Formula & Space group & Case & Method & Remark & Result \\
\hline
wurtzite ZnO & - & B-for-Zn substitution, growth conditions chosen to minimise the dopant's formation energy, chemical potentials of -1.73 eV (B) and 0 eV (Zn) referenced to the elements & r²SCAN with HSE06 band edges & not checked against measurements & formation energy E_f of the defect with charge +1 for a Fermi level at the top of the valence band -1.48 eV; defect formation energy E^f for a mid-gap Fermi level -0.21 eV \\
reaction of gaseous W(C₆H₆)₂ with 2 SiH₄(g) to give solid WSi₂, 2 C₆H₆(g) and 4 H₂(g) & - & - & ωB97M(2) with measured sublimation enthalpies and rev-vdW-DF2's formation energy of the solid & the same calculation in ωB97M-V missed its lab check & enthalpy of reaction at 298 K -3.02 eV \\
GaInZnO₄ & R3m & As-for-Ga substitution, ordered structure, neutral defects at 1 × 10²⁰ cm⁻³, 300 K, RTA & HSE06 (partly with r²SCAN force constants) + T-matrix and Boltzmann transport & the same calculation in r2SCAN missed its lab check; the real, disordered material conducts heat much less well & frequency below which phonons contribute 50% of κL 1.3 THz; phonon MFP at 50% thermal conductivity accumulation 230 nm \\
Cu₂O(100) with a bridging OH density of 5.6 nm⁻², as a model of the native oxide on Cu & - & reaction O-H* + Hf(NMe2)4 → O-Hf(NMe2)3* + HNMe2 (Hf(NMe2)4 = tetrakis(dimethylamido)hafnium) at a full inhibitor layer of aniline (bound by aniline + OH* → C6H6N* + H2O; 4.2 per nm²), 1.43 nm² supercell, gas pressure 10 Pa & transition-state theory on r²SCAN+rVV10 & not checked against measurements; from a constrained structure, not a true saddle; the final products' energy is unknown; with estimated vibrations & log₁₀ of the net reaction rate per surface site (s⁻¹) at 150 °C, side reactions ignored -49.2; log₁₀ of the net reaction rate per surface site (s⁻¹) at 250 °C, side reactions ignored -40.8; log₁₀ of the net reaction rate per surface site (s⁻¹) at 350 °C, side reactions ignored -35.1 \\